Simulation summary

## orthorhombic BaO3 (Aea2)
HSE06 hybrid DFT results
ΔEf: -1.35 eV per atom

## tetragonal PbSiGe6 (I-4)
DFT-LDA results
remark: without LO-TO splitting
highest phonon wavenumber at q = 0 (without LO–TO splitting): 368 cm-1

## LuSc3N4 (P-6m2)
MS2 results
ΔEf: -1.86 eV per atom

## AlN (P42/mnm)
DFT (PBEsol) results
ΔEf: -1.48 eV per atom
experiment: AlN (hexagonal, P63mc): formation enthalpy -318 kJ/mol (298.15 K)

## hexagonal ScPdSi (P-6m2)
HSE06 hybrid DFT results
ΔEf: -1.09 eV per atom

## LiScSn2O6 (R3), -1.2% uniaxial strain along [0001]
r2SCAN+rVV10 results
energy relative to the unstrained structure: 0.997 meV/atom
stress along the uniaxial loading direction (positive for tension): -2.334 GPa

## orthorhombic KRbNa2Cd2Te4 (C222)
r2SCAN meta-GGA results
electron effective mass m*: 0.19 m_0

## trigonal HgZn3S2Te2 (P3m1)
Stillinger-Weber (force field) results
isotropic shear modulus μ (Hill approximation): 28.72 GPa
Hill-averaged Young's modulus: 77.41 GPa
single-crystal elastic constant C11: 140.8 GPa
single-crystal elastic constant C12: 76.65 GPa
single-crystal elastic constant C13: 57.56 GPa
single-crystal elastic constant C33: 110.3 GPa